{"compound": "intermetallic CrFeAl4", "space_group": "P4/mmm", "method": "r2SCAN", "average Cr Bader charge [e]": -0.90, "average Fe Bader charge [e]": -2.52, "average Al Bader charge [e]": 0.85}
{"compound": "intermetallic La2Pd15Au2", "space_group": "R-3m", "method": "r2SCAN", "lanthanum 5d density of states at the Fermi energy per eV per lanthanum atom": 0.25, "lanthanum 4f density of states at the Fermi energy per eV per lanthanum atom": 0.025, "palladium 4d density of states at the Fermi energy per eV per palladium atom": 1.12, "gold 5d density of states at the Fermi energy per eV per gold atom": 0.14}
{"compound": "barium bismuth iridium oxide (Ba2BiIrO6)", "space_group": "Fm-3m", "method": "r2SCAN", "barium 5d density of states at the Fermi energy per eV per barium atom": 0.088, "bismuth 6s density of states at the Fermi energy per eV per bismuth atom": 0.003, "bismuth 6p density of states at the Fermi energy per eV per bismuth atom": 0.059, "iridium 5d density of states at the Fermi energy per eV per iridium atom": 2.28, "oxygen 2p density of states at the Fermi energy per eV per oxygen atom": 0.25}
{"compound": "intermetallic V2MnPd6", "space_group": "C2/m", "method": "r2SCAN", "E_form [eV atom⁻¹]": -0.29}
{"compound": "intermetallic Pt3Cu8", "space_group": "C2/m", "method": "r2SCAN", "theoretical band gap [eV]": 0.00}
{"compound": "intermetallic Y5CuZn4", "space_group": "P4/mmm", "method": "r2SCAN", "yttrium 4d density of states at the Fermi energy per eV per yttrium atom": 1.26, "copper 3d density of states at the Fermi energy per eV per copper atom": 0.099, "zinc 3d density of states at the Fermi energy per eV per zinc atom": 0.021}
{"compound": "intermetallic Mg2NbIn4", "space_group": "I4/mmm", "method": "r2SCAN", "magnitude of the Nb quadrupole coupling constant [MHz]": 13.5, "highest Nb NQR frequency [MHz]": 2.25, "principal component of the electric field gradient at the indium site [×10²¹ V/m²]": -14.6, "(V_xx − V_yy)/V_zz at the In site": 0.62, "magnitude of the In quadrupole coupling constant [MHz]": 273, "highest In NQR frequency [MHz]": 44.1}
{"compound": "La3PdIn5", "space_group": "P-62m", "method": "r2SCAN", "unscreened Drude plasma energy [eV]": 2.15, "unscreened plasma energy (minimum over polarisation directions) [eV]": 2.10, "ħω of the lowest plasmon [eV]": 11.96, "plasmonic figure of merit −ε′/ε″ at 633 nm": 0.08, "total solar absorptance of an opaque surface [%]": 44, "T_lum (film thickness 10 nm) [%]": 21}
{"compound": "C5H10N2O6", "space_group": "P21", "method": "r2SCAN+rVV10", "second-order elastic constant C11 [GPa]": 17.7, "second-order elastic constant C12 [GPa]": 11.4, "second-order elastic constant C13 [GPa]": 17.5, "second-order elastic constant C22 [GPa]": 29.9, "second-order elastic constant C23 [GPa]": 12.2, "second-order elastic constant C33 [GPa]": 21.5}
{"compound": "CoIrGaAl", "space_group": "P4mm", "method": "r2SCAN", "net magnetization [T]": 0.10, "spin polarisation at the Fermi level [%]": 39}
{"compound": "potassium copper sulfide (KCu3S2)", "space_group": "C2/m", "method": "r2SCAN", "effective mass of electrons [m_e]": 0.32}
{"compound": "HfPtAl", "space_group": "P-62m", "method": "r2SCAN", "atomic volume [Å^3/atom]": 17.4}
{"compound": "Sr3Ag2As4", "space_group": "C2/m", "method": "r2SCAN+rVV10", "mean interband ε″ (800–2500 nm)": 17}
{"compound": "rubidium yttrium uranium telluride (Rb4Y3UTe8)", "space_group": "R-3m", "method": "r2SCAN+rVV10", "average Rb Bader charge [e]": 0.78, "average Y Bader charge [e]": 1.89, "average U Bader charge [e]": 1.72, "average Te Bader charge [e]": -1.31}
{"compound": "intermetallic Mg6Pt2In", "space_group": "Immm", "method": "r2SCAN", "closest Mg–Pt contact distance [Å]": 2.62, "closest Pt–In contact distance [Å]": 2.69, "closest Mg–In contact distance [Å]": 3.04}
{"compound": "Sc5ZrSn3", "space_group": "P63/mcm", "method": "r2SCAN", "atomic volume [Å^3/atom]": 22.4}
{"compound": "AgVS2", "space_group": "C2/m", "method": "r2SCAN shifted to the HSE06 gap", "long-wavelength refractive index": 3.16, "ε_∞": 9.99, "refractive index at 589 nm": 3.90, "zero-frequency electronic birefringence Δn(0)": 0.138, "birefringence value (Δn) at λ = 589 nm": 1.079, "direct-transition absorption onset at α = 1 × 10⁴ cm⁻¹ [eV]": 1.57}
{"compound": "bismuth manganese selenide (Bi2MnSe4)", "space_group": "C2/m", "method": "r2SCAN+rVV10", "normalized first moment of the occupied Se 4p projected density of states about the VBM [eV]": -2.49}
{"compound": "calcium magnesium copper phosphide (Ca2Mg2CuP3)", "space_group": "P63/mmc", "method": "HSE06", "theoretical direct gap E_g^dir [eV]": 2.27, "theoretical fundamental gap including spin–orbit effects [eV]": 1.12}
{"compound": "barium copper arsenide (Ba2Cu6As5)", "space_group": "I4/mmm", "method": "r2SCAN", "unscreened Drude plasma energy [eV]": 4.10, "unscreened plasma energy (minimum over polarisation directions) [eV]": 2.57, "ħω of the lowest plasmon [eV]": 13.24, "plasmonic figure of merit −ε′/ε″ at 633 nm": 0.17, "total solar absorptance of an opaque surface [%]": 49, "T_lum (film thickness 10 nm) [%]": 63}
{"compound": "vanadium aluminum carbide (V3Al2C)", "space_group": "P4132", "method": "r2SCAN", "interband part of Im ε(ω) at a photon energy of 3 eV": 16, "interband part of Im ε(ω) at a photon energy of 5 eV": 12}
{"compound": "NaClF2", "space_group": "P63/mmc", "method": "r2SCAN", "in-plane (ab) hole effective mass [m_e]": 3.2, "hole effective mass along the c axis [m_e]": 8.0}
{"compound": "C20H16N4O4", "space_group": "P-1", "method": "r2SCAN+rVV10", "theoretical direct gap E_g^dir [eV]": 1.92}
{"compound": "barium yttrium manganese sulfide (BaYMnS4)", "space_group": "P-1", "method": "r2SCAN", "second-order elastic constant C45 [GPa]": -1.4, "second-order elastic constant C46 [GPa]": 0.6, "second-order elastic constant C56 [GPa]": 3.8}